With r²SCAN, we obtain for InCu$_4$Mn in P6$_3$mc a ħω_p of 4.69 eV, a Fermi velocity v$_F$ (rms) of 6.57 ×10⁵ m/s, a ρλ of 17.4 ×10⁻¹⁶ Ω m², a smallest intraband plasma frequency of 3.69 eV, a highest plasma frequency ω$_p$ in any direction of 5.11 eV and a resistivity scaling figure of merit ρλ for the best axis of 15.3 ×10⁻¹⁶ Ω m².